Computed values

r2SCAN+SOC gives Zr4LiCu (space group Cmmm) a density of states within about 0.2 eV of the Fermi level of 0.576 states/eV per atom.
r2SCAN meta-GGA predicts that Ni₄SeTe₃ (space group R3m, no. 160) has a lowest optical phonon at the zone centre (negative if imaginary) of 19.55 cm⁻¹.